Computed values

| Formula | Space group | Case | Method | Remark | Result |
|---|---|---|---|---|---|
| LaHgHfAs3 | P2_1/m, #11 | - | PBEsol | - | incompressibility 75 GPa |
| Sr6S5Se | C2/m, #12 | - | HSE06 | - | calculated energy gap 3.37 eV |
| KBa2PO | P4/mmm, #123 | - | MACE-MPA-0 (machine-learned potential) | - | lowest zone-center optical phonon frequency (negative if imaginary) -30.98 1/cm |
| Sr3Ga3Ge2SbO14 | P321, #150 | - | SOGGA | - | conduction-band effective mass 0.36 m_e |
| Cd3PbSe4 | R3m, #160 | - | DD-r²SCANH | - | calculated energy gap 2.05 eV |
| CuGeP2 | I-42d | +2% biaxial strain in the (001) plane | r²SCAN+rVV10 | - | calculated energy gap 0.00 eV |
| Nb3Ru | P4/mmm, #123 | - | r²SCAN+SOC | - | near-Fermi-level density of states (DOS, window half-width ≈ 0.4 eV) 0.653 states/eV per atom |
| ordered In0.75Al0.25Sb | Pm, #6 | - | HSE06 | - | heat of formation -0.23 eV per atom |
| ordered NbSe0.75S1.25 | Cm, #8 | - | HSE06+D3(BJ) | - | atomic volume 18.6 Å^3/atom |
| MgLu2GeO6 | R3, #146 | (0001) in-plane biaxial strain of +1.2% | r²SCAN+SOC | - | calculated energy gap 4.67 eV |
| Ba2CrSbO6 | Fm-3m, #225 | - | r2SCAN | - | lowest zone-center optical phonon frequency (negative if imaginary) 133.3 1/cm |
| PbZn4S3Se2 | C2/m, #12 | - | LDA | doubtful: it includes the strain energy of another functional's geometry | heat of formation -0.53 eV per atom |
| Co5Pd | P-3m1, #164 | at 10 gigapascals | r2SCAN | - | cell parameter a 2.515 Å; c-axis lattice parameter 12.19 Å; crystal density 9.974 g/cm³; mean nearest-neighbor separation 2.441 Å; minimum distance from Co to its nearest neighbors 2.419 Å; longest Co bond length in the first coordination shell 2.618 Å |
| ordered AgCl0.75Br0.25 | I-42m, #121 | - | PBEsol | - | calculated minimum vertical band gap 0.998 eV |
| La3AlO | Pm-3m, #221 | +3.38% [110]/[001] shear strain | PET-MAD-S 1.6 (machine-learned potential) | - | strain energy 3.649 meV atom⁻¹; shear stress component 1.348 GPa |
| CrAu3 | Pm-3m, #221 | - | optB86b-vdW | not the ground state | near-Fermi-level density of states (DOS, window half-width ≈ 0.4 eV) 0.469 states/eV per atom; largest atomic spin magnetic moment 3.777 Bohr magnetons |